Compound	Symmetry	lab value	Functional	Remark	Heat of formation [eV/atom]
Pb2MgZnS4	Pm	-	DFT (r2SCAN)	-	-0.9
Fe5CoNi2	I4/mmm	-	MACE-MPA-0 (machine-learned potential)	-	0.0
USbTe	P4/nmm	-	DFT (PBEsol)	-	-0.5
VMn3	Pm-3m	-	MS-B86bl	-	0.2
Mg2Cu2PAs	P-6m2	-	DFT (LDA)	-	-0.4
Zr2Si	I4/mmm	Zr2Si (tetragonal, I4/mcm): formation enthalpy -208.5 kJ/mol	r²SCAN+D3(BJ)	-	-0.8
Ca2Au2AsSb	P3m1	-	SCAN	doubtful: it includes the strain energy of another functional's geometry	-1.0
CsRbPdGe2	P-6m2	-	DFT (LDA)	-	0.0
TiPtS4	I41md	-	PET-MAD-S 1.6 (machine-learned potential)	-	-0.8
LaNbCo4	F-43m	-	AM05	doubtful: it includes the strain energy of another functional's geometry	0.1
C4H10N4S2	P21/c	-	SevenNet-0+D3(BJ) (machine-learned potential)	-	-0.2
Zr3Ti3C2N4	Pmm2	-	DFT (r2SCAN)	-	-1.6
AgZn2InSe4	Pm	-	vdW-DF-C09	-	-0.4
Cd5Zn2Se2Te5	R3m	-	DFT (PBEsol)	-	-0.4
In4AlP4As	R3m	-	SG4	-	-0.2
Li2SrGeSe4	I-42m	-	AM05	-	-1.1
Cu2SnP2	P-3m1	-	MS-B86bl	doubtful: it includes the strain energy of another functional's geometry	0.1
AlAuB4	P6/mmm	-	MACE-MPA-0 (machine-learned potential)	-	0.3
Zr3Ir2RhIn3	P-62m	-	WC	doubtful: it includes the strain energy of another functional's geometry	-0.7
ordered HgS0.6Se0.4	Cm	-	DFT (LDA)	doubtful: it includes the strain energy of another functional's geometry	-0.2
Hf4MoSe8Te2	P3m1	-	rev-vdW-DF2	-	-1.0
Mg4SnS3Te2	R3m	-	PET-MAD-S 1.6 (machine-learned potential)	doubtful: it includes the strain energy of another functional's geometry	-1.1
Zr4CuAl	P4/mmm	-	DFT (r2SCAN)	-	-0.2
Zr2Al3Ni	R-3m	-	r²SCAN+rVV10	-	-0.6